{"compound": "bare TiN(100)", "system": "Mo(CO)6 adsorbed on a full inhibitor layer of ethanol (bound by EtOH → C2H5O* + ½ H2; 6.7 per nm²), 1.78 nm² cell", "method": "r²SCAN+rVV10", "remark": "not checked against measurements; its electronic state is in doubt", "E_ads of the molecule (negative = bound) [eV]": -0.35}
{"compound": "bare Cu(110)", "system": "tricarbonyl(trimethylenemethane)ruthenium adsorbed on a full inhibitor layer of aniline (bound by aniline → C6H6N* + ½ H2; 3.7 per nm²), 1.08 nm² cell", "method": "rev-vdW-DF2//r²SCAN+rVV10", "remark": "not checked against measurements", "E_ads of the molecule (negative = bound) [eV]": -0.52}
{"compound": "bare Ru(0001)", "system": "tricarbonyl(trimethylenemethane)ruthenium adsorbed on a full inhibitor layer of benzenethiol (bound by PhSH → C6H5S* + ½ H2; 1.9 per nm²), 1.57 nm² cell", "method": "r²SCAN+rVV10", "remark": "not checked against measurements", "E_ads of the molecule (negative = bound) [eV]": -0.63}
{"compound": "non-crystalline SiO2 with 4.1 surface OH groups per square nanometer", "system": "(cyclopentadienyl)tris(dimethylamido)hafnium adsorbed on a full inhibitor layer of octylphosphonic acid (bound by OctPO3H2 + OH* → PC8H18O3* + H2O; 4.1 per nm²), less one molecule per cell,, simulation cell cross-section 1.45 nm²", "method": "rev-vdW-DF2//r²SCAN+rVV10", "remark": "not checked against measurements; one patch of a glass that a learned potential made; the reference layer relaxed to a lower form; the slab has a lower form", "E_ads of the molecule (negative = bound) [eV]": -0.78}
{"compound": "amorphous Si3N4 with surface densities of 4.3 NH2 and 4.3 NH per nm²", "system": "HfCl4 adsorbed on a full inhibitor layer of pinacolborane (bound by HBpin + H* → BC6H12O2* + H2; 1.7 per nm²), simulation cell cross-section 1.16 nm²", "method": "HSE06-D3(BJ)//r²SCAN+rVV10", "remark": "not checked against measurements; one patch of a glass that a learned potential made; the slab has a lower form", "E_ads of the molecule (negative = bound) [eV]": -1.88}
{"compound": "H/Ge(100)-(2×1) at one H per dimer atom", "system": "MoF6 adsorbed, simulation cell cross-section 1.28 nm²", "method": "optB88-vdW//r²SCAN+rVV10", "remark": "not checked against measurements; an electron probably moves on adsorption", "E_ads of the molecule (negative = bound) [eV]": -0.83}
{"compound": "amorphous Al2O3 slab terminated by 7.2 F per nm²", "system": "tricarbonyl(trimethylenemethane)ruthenium adsorbed on a full inhibitor layer of (dimethylamino)trimethylsilane (bound by SiMe3(NMe2) → SiMe3(NMe2)*; 0.9 per nm²), simulation cell cross-section 1.11 nm²", "method": "ωB97M-V//r²SCAN+rVV10", "remark": "not checked against measurements; one patch of a glass that a learned potential made; the slab has a lower form", "E_ads of the molecule (negative = bound) [eV]": -0.94}
{"compound": "amorphous HfO2 slab terminated by 6.7 F per nm²", "system": "MoO2Cl2 adsorbed on a full inhibitor layer of butanethiol (bound by BuSH + F* → C4H9S* + HF; 4.2 per nm²), simulation cell cross-section 1.19 nm²", "method": "r²SCAN+rVV10", "remark": "not checked against measurements; one patch of a glass that a learned potential made; the slab has a lower form", "E_ads of the molecule (negative = bound) [eV]": -0.98}
{"compound": "hydroxylated hexagonal La2O3(0001), with 10.0 OH per nm²", "system": "bis(ethylcyclopentadienyl)ruthenium adsorbed on a full inhibitor layer of butanethiol (bound by BuSH + OH* → C4H9S* + H2O; 5.8 per nm²), less one molecule per cell,, 1.20 nm² cell", "method": "rev-vdW-DF2//r²SCAN+rVV10", "remark": "not checked against measurements; the slab has a lower form; the surface has many forms, and lower ones may exist", "E_ads of the molecule (negative = bound) [eV]": -0.73}
{"compound": "amorphous MoO3 surface bearing 4.1 OH groups per square nanometer, a model of the native oxide on Mo metal", "system": "bis(ethylbenzene)molybdenum adsorbed, simulation cell cross-section 1.46 nm²", "method": "r²SCAN+rVV10", "remark": "not checked against measurements; one patch of a glass that a learned potential made", "E_ads of the molecule (negative = bound) [eV]": -2.71}
{"compound": "bare WC(0001), W-terminated", "system": "MoO2Cl2 adsorbed on a full inhibitor layer of (dimethylamino)trimethylsilane (bound by SiMe3(NMe2) → SiC4H12N* + CH3*; 1.1 per nm²), simulation cell cross-section 0.88 nm²", "method": "rev-vdW-DF2//r²SCAN+rVV10", "remark": "not checked against measurements", "E_ads of the molecule (negative = bound) [eV]": -3.52}
{"compound": "OH-terminated wurtzite ZnO(0001) with a bridging hydroxyl density of 5.6 nm⁻²", "system": "MoO2Cl2 adsorbed on a full inhibitor layer of (dimethylamino)trimethylsilane (bound by SiMe3(NMe2) + H* → SiC3H9* + C2H7N; 2.8 per nm²), simulation cell cross-section 1.44 nm²", "method": "r²SCAN+rVV10", "remark": "not checked against measurements; the polar slab has an unscreened field", "E_ads of the molecule (negative = bound) [eV]": -0.28}